Computed values

At the r2SCAN+rVV10 level, NiI2 (space group Fd-3m) shows an energy of formation of -0.34 eV/atom. In experiments on NiI2 (R-3m), the formation enthalpy is -22.4 kcal/mol, or -0.324 eV/atom (298 K).